TiMgH4 in R-3m by the RPA on formation and cohesion (on PBE's orbitals) => RPA formation energy -0.31 eV atom⁻¹, cohesive energy in the random-phase approximation 2.84 eV atom⁻¹